First-principles data

We ran r²SCAN + dilute-defect thermodynamics with r²SCAN vibrations on Zr on Si's site paired with interstitial Si in ZrSi (space group Cmcm) (lowest such form found) (remark: not checked against measurements) and found that its log10 of the equilibrium defect site fraction (per lattice site) at 400 °C, on-stoichiometry is -57.0, its log10 of the equilibrium defect concentration per lattice site at 400 °C with 0.2 at.% excess Si is -66.9 and its log10 of the equilibrium defect concentration per lattice site at 400 °C with 0.2 at.% excess Zr is -42.9. When SiCl₄* → SiCl₃* + Cl* on Ir(111) is calculated with r²SCAN+rVV10//rev-vdW-DF2 (remark: the same calculation in rev-vdW-DF2 missed its lab check; the saddle is mainly another motion than the bond's breaking), the activation barrier relative to the adsorbed reactant is 0.51 eV and the TS energy vs. gas-phase reactant is -0.14 eV. We ran HSE06 on r²SCAN+rVV10 geometries on o-HfO₂ (Pca2₁, polar) (film constrained in plane to the (101) net of the polar phase, biaxially strained by -3%, in its own energetically favored orientation) (remark: not checked against measurements) and found that its energy relative to the polar orthorhombic Pca2_1 film is 0.0 meV per formula unit. We ran r²SCAN on HSE06 geometries on interstitial H next to interstitial H in rutile TiO2 (space group P42/mnm) (charge +1, spin 1/2, about C1 symmetry, nucleus: O with 3 Ti at 1.85 to 2.04 Å, 2.04 Å from the atom with the most spin) (remark: this charge is never the stable one; in a test radical the isotropic part was over 25% off the all-electron value) and found that its isotropic ¹⁷O hyperfine constant A_iso is 3.63 MHz and its b(¹⁷O) in A∥ = a + 2b is -2.13 MHz. We ran r²SCAN with semicore states on a Ga atom (bonded to 5 O at 1.82 to 2.19 Å) in amorphous In-Ga oxide (In:Ga = 2:1) (defect-free, quenched sample 1) (remark: such values missed their lab check; a learned potential made the glass) and found that its ⁷¹Ga quadrupolar coupling constant C_Q is 25.9 MHz. When a Ga atom (bonded to 5 O at 1.88 to 2.00 Å) in amorphous InGaZnO4 of low density (5.53 g/cm³) (defect-free, quenched sample 3) is calculated with r²SCAN with semicore states (remark: such values missed their lab check; a learned potential made the glass; the sign means little, as η is near 1), the ⁷¹Ga quadrupolar coupling constant C_Q is -11.2 MHz. When polar orthorhombic (space group No. 29) Hf₀.₅Zr₀.₅O₂ co-substituted with Al (3.12% of cation sites) and Y (3.12% of cation sites) plus compensating O-site vacancies (1.56% of O sites) (cell relaxed to zero stress, single Hf₁₅Zr₁₅AlYO₆₃ SQS, all units switched together via the tetragonal structure) is calculated with r²SCAN (remark: not checked against measurements), the polarization switching barrier is 39.4 meV per formula unit, the energy difference between the reversed and initial states at fixed dopant positions is 13.8 meV per formula unit and the Ps = ΔP/2 along the c axis is 45.1 μC/cm2. We ran ωB97X-D3(BJ) on the post-reaction complex of the ligand exchange Zn(C₂H₅)₂ + AlI₃ → Zn(C₂H₅)I + Al(C₂H₅)I₂ in the gas phase (singlet state) and found that its Al-C internuclear distance for the bond formed in going from reactants to products is 1.93 Å and its Mayer bond order of the new Al–C bond made by the reaction is 1.11. When an O atom (bonded to H and C, and to Cu of the surface) of intact adsorbed iPrOH on bare Cu(111) (coverage 1.14 per nm²) is calculated with r²SCAN ΔSCF on r²SCAN+rVV10 geometries, the EB(O 1s) (EF = 0, calibrated to one experimental line) is 532.70 eV. When an O atom (bonded to 3 Ga; 2.41 Å from the defect) at an O vacancy (charge 0; the missing O was bonded to 4 Ga; nearest metals Ga at 1.4 Å, Ga at 2.0 Å, Ga at 2.1 Å, Ga at 2.2 Å and Ga at 3.4 Å) in non-crystalline Ga₂O₃ is calculated with r²SCAN (remark: such values missed their lab check; a learned potential made the glass), the ¹⁷O QCC (C_Q) is 5.68 MHz and the quadrupolar asymmetry parameter ηQ is 0.56. We ran RPBE//r²SCAN+rVV10 on the reaction Zr* + 4 F* + 3 HI(g) → Zr vacancy + ZrFI3(g) + 3 HF(g) at a top Zr atom (originally bonded to 6 F) on β-ZrF4(100) (1.54 nm² cell) (remark: r2SCAN+rVV10 missed its lab check on which materials etch) and found that its net reaction energy per atom removed is 1.72 eV. When Si (Fd-3m) with Bi on 0.781% of the Si sites (3.9×10²⁰ cm⁻³) (periodic array of neutral dopants, at the undoped r2SCAN lattice, no spin-orbit coupling) is calculated with LAK on r²SCAN geometries (remark: the same calculation in HSE06 missed its lab check), the theoretical Δ(EC − EV) on doping for the host-like band edges is -0.040 eV. When an adlayer of atomic Mo on Mo(111) (1.2 nm² cell) is calculated with RPBE//rev-vdW-DF2 (remark: not checked against measurements), the E_f per adsorbate at 0.8 nm⁻² (average, referenced to bulk Mo) is 0.17 eV, the E_f per adsorbate at 5.8 nm⁻² (average, referenced to bulk Mo) is -0.02 eV and the E_f per adsorbate at 17.5 nm⁻² (average, referenced to bulk Mo) is 0.01 eV. We ran optB88-vdW//rev-vdW-DF2 on SiF₄(ads) → SiF₃(ads) + F(ads) on Si-terminated NbSi₂(101̄2) (remark: the same calculation in rev-vdW-DF2 missed its lab check) and found that its activation barrier relative to the adsorbed reactant is 0.65 eV and its TS energy vs. gas-phase reactant is 0.35 eV. When MoSi₂ (space group I4/mmm) is calculated with r²SCAN (remark: not checked against measurements), the bulk ballistic conductance per unit area along [11̄0] at room temperature is 0.113 ×10¹⁵ S/m². When interstitial boron (Bᵢ) in 4H-SiC (space group P6₃mc) (4H polytype, +1 charge state, defect concentration 1×10²⁰ cm⁻³, free-carrier scattering neglected, directionally averaged) is calculated with HSE06 (partly with r²SCAN force constants) + T-matrix and Boltzmann transport (remark: the same calculation in r2SCAN missed its lab check on dopants that give free carriers; the defect's scattering is probably a little low; from a small supercell, whose images affect the defect strongly), the κL (300 K, massless defect, IFC perturbation only) is 291 W m⁻¹ K⁻¹.